First-principles data

orthorhombic GeH₃Cl [No. 36], under 1.5 GPa pressure
functional: HISS
calculated Eg^dir: 6.787 eV